First-principles data

Mn interface diffusion at the Ru(0001) ∥ TiN(111) CSL interface (Ti termination) (commensurate 16:13 interface supercell, rotated 13.9°, TiN strained 0.3%/0.3%) was studied in GGA-PBEsol (remark: the same calculation in r2SCAN missed its lab check; an idealized interface), where its energy penalty for substitutional occupancy by Mn relative to its most stable state there equals 0.00 eV, its ΔE(Mn_Ru–V_Ru) vs. the lowest-energy Mn configuration there equals 1.78 eV and its energy of interstitial or interstitialcy Mn above the most favourable Mn configuration there equals 3.21 eV.

Within GGA-PBEsol, manganese diffusion along the CSL heterointerface of Cu(111) and Ti(0001) (CSL-type match of 4:3 surface cells, in-plane rotation 30°, Ti strain -0.6% and -0.6%) (remark: the same calculation in r2SCAN missed its lab check; an idealized interface) is found to have an energy penalty for substitutional occupancy by Mn relative to its most stable state there of 0.00 eV and a ΔE(Mn_Cu–V_Cu) vs. the lowest-energy Mn configuration there of 0.68 eV.